Q: What does harmonic transition-state theory on rev-vdW-DF2 give for the decomposition of surface-bound CH₂CH(CH₂)O to surface-bound CH₂CHCH₂ and oxygen adatom on Ir(100) (remark: this method missed its lab check on barriers)?
A: The log10 of the forward rate constant in s⁻¹ (200 °C) is 7.5, the log10 of the forward rate constant in s⁻¹ (300 °C) is 8.6, the log10 of the forward rate constant in s⁻¹ (400 °C) is 9.4 and the log10 of the backward rate constant in s⁻¹ (300 °C, per site at unit coverages) is 5.1.

Task: estimate the harmonic transition-state theory on rev-vdW-DF2 result for the elementary step (CH₃)₂NNH₂* → N(CH₃)₂* + NH₂* over Rh(111) in the presence of 7.9 preadsorbed NH species per nm² (surface cell area 1.01 nm²) (remark: this method missed its lab check on clean surfaces' barriers; the layer rearranges into a higher form than its reference, and a lower one may exist; may be too fast, as any rise to the separated fragments isn't counted).
Answer: log10 of the forward rate constant in s⁻¹ (200 °C) -2.1, log10 of the forward rate constant in s⁻¹ (300 °C) 0.2, log10 of the forward rate constant in s⁻¹ (400 °C) 1.8 and log10 of the reaction probability per collision from the gas (300 °C, if the layer doesn't block it) -11.1

Task: estimate the harmonic transition-state theory on rev-vdW-DF2 result for Mo(CO)₆* dissociation into Mo(CO)₅* and CO* on O-precovered Mo(321) (10.8 O/nm²) (surface cell area 1.67 nm²) (remark: this method missed its lab check on clean surfaces' barriers; an adsorbed state may be short-lived; the layer rearranges into a higher form than its reference, and a lower one may exist; may be too fast, as any rise to the separated fragments isn't counted).
Answer: log10 of the forward rate constant in s⁻¹ (200 °C) 8.2, log10 of the forward rate constant in s⁻¹ (300 °C) 8.2 and log10 of the forward rate constant in s⁻¹ (400 °C) 8.3

Q: What does harmonic transition-state theory on rev-vdW-DF2 give for the elementary step (CH₃)₂NNH₂* → N(CH₃)₂* + NH₂* over Ru(0001) in the presence of 2.0 preadsorbed CH₂CHCHCH₂ species per nm² (surface cell area 1.02 nm²) (remark: this method missed its lab check on clean surfaces' barriers; may be too fast, as any rise to the separated fragments isn't counted)?
A: The log10 of the forward rate constant in s⁻¹ (200 °C) is 10.8, the log10 of the forward rate constant in s⁻¹ (300 °C) is 11.2 and the log10 of the forward rate constant in s⁻¹ (400 °C) is 11.5.